According to PET-MAD-S 1.6 (machine-learned potential), MgPbSSe (R3m) has a lowest optical phonon at the zone centre (negative if imaginary) of 68.66 cm⁻¹, a mean lattice thermal conductivity at 300 K of 1.573 W/(m K), a lattice thermal conductivity across the c axis at 300 K of 1.547 W/(m K), a lattice thermal conductivity along the c axis at 300 K of 1.623 W/(m K) and a mean lattice thermal conductivity at 300 K with a single isotope of each element of 1.579 W/(m K).